DFT results

compound, system, theory, remark, result
clean Si(001)-(2×1) capped with a single atomic layer of Sb, "reaction In (adatom) + Sb (top layer) → In (top layer) + Sb (adatom) (an adatom's exchange into the top layer), slab model with a 2.36 nm² lateral cell", rev-vdW-DF2//r²SCAN+rVV10, not checked against measurements; its electronic state is in doubt, "energy of reaction 1.26 eV; reaction energy to the product, at the best site found 0.85 eV"
amorphous TiO2 film surface with an areal OH density of 4.1/nm², "reaction O-H* + Ru(PhEt)(Et-chd) → O-Ru(PhEt)(Et-chd·H)* (Ru(PhEt)(Et-chd) = (1-ethyl-1,4-cyclohexadiene)(ethylbenzene)ruthenium), 1.46 nm² of surface per supercell", rev-vdW-DF2//r²SCAN+rVV10, not checked against measurements; one patch of a glass that a learned potential made, "reaction energy from the separated reactants to the adsorbed products, with the surface annealed -1.34 eV"